According to PBEsol, Ga₅ScCa₄O₁₃ (#82) (remark: doubtful: the cells may differ in a second way, such as a distortion that only some of them made, so their differences needn't come from the stated change) has a G_VRH of 11.19 GPa and a Hill-averaged Young's modulus of 29.96 GPa. According to PBEsol+D4, GaHgSeI (#156) has a calculated bandgap of 0.67 eV.